crystal  space group  system  method  result  observed
Ba1 Cd1 O1 S1  P6$_{3}$mc  -  r²SCAN  density 5.17 g/cm³; cohesive energy 4.12 eV/atom  -
B2 Co2 Re1 W1  Pmn2$_{1}$  -  r²SCAN  density 14.21 g/cm³; energy above competing phases 0 meV/atom; cohesive energy 6.53 eV/atom; states at Fermi level 0.46 per eV per atom  -
Ag4 Tm1 Zn1  R3m  -  r²SCAN  density 10.07 g/cm³; states at Fermi level 0.376 per eV per atom  -
Ar1 F4 Ni1  P2$_{1}$/c  spin polarisation off  r2SCAN+rVV10  density 3.24 g/cm³; cohesive energy 2.70 eV/atom; states at Fermi level 0.49 per eV per atom  -
Ca1 Co1 O2  P2$_{1}$/m  -  r²SCAN  density 4.62 g/cm³; cohesive energy 5.20 eV/atom  -
In3 Ni5 Rh1 Sn3  Pmm2  -  r²SCAN  density 8.70 g/cm³; cohesive energy 4.06 eV/atom; states at Fermi level 0.52 per eV per atom  -
B1 Co1 Fe1 Mn1  F$\bar{4}$3m  -  r²SCAN  density 7.90 g/cm³; energy above competing phases 537 meV/atom; cohesive energy 4.51 eV/atom; states at Fermi level 0.48 per eV per atom  -
C4 F3 Ge1  P1  -  r2SCAN+rVV10  density 3.22 g/cm³; energy above competing phases 57 meV/atom; cohesive energy 5.87 eV/atom; states at Fermi level 0.01 per eV per atom  -
Li4 N2 Ni1  Immm  -  r²SCAN  density 2.21 g/cm³; cohesive energy 3.35 eV/atom  -
Be5 N4 Zn1  P6$_{3}$mc  -  r²SCAN  density 3.70 g/cm³; energy above competing phases 56 meV/atom; cohesive energy 4.93 eV/atom  -
Fe1 Mg1 S4 Sc1  Imma  -  r²SCAN  density 2.99 g/cm³; energy above competing phases 69 meV/atom; cohesive energy 4.57 eV/atom  -
B4 Fe4 Sr1  P4$_{2}$/n  -  r²SCAN  density 5.92 g/cm³; energy above competing phases 155 meV/atom; cohesive energy 5.17 eV/atom; states at Fermi level 0.35 per eV per atom  -
Li2 O2  P2$_{1}$/c  -  r²SCAN  density 1.92 g/cm³; cohesive energy 3.65 eV/atom  Li2 O2 (P63/mmc): density 2.26 g/cm³
Cl7 Co2 W1  P2/c  -  r2SCAN+U  density 3.29 g/cm³; energy above competing phases 20 meV/atom  -
TaS2  P63/mmc  -  GGA-PBE  density 6.01 g/cm³; cohesive energy 5.82 eV/atom; states at Fermi level 0.81 per eV per atom  density 6.86 g/cm³ (hexagonal); TaS2 (phase not stated): cohesive energy 5.87 eV per atom
Ga8 La2 Pd9  R$\bar{3}$m  -  r²SCAN  density 9.20 g/cm³; cohesive energy 4.27 eV/atom; states at Fermi level 0.51 per eV per atom  -